DFT results

crystal  symmetry  theory  formation energy [eV/atom]
Lu2IrNi3  R-3m  r2SCAN meta-GGA  -0.62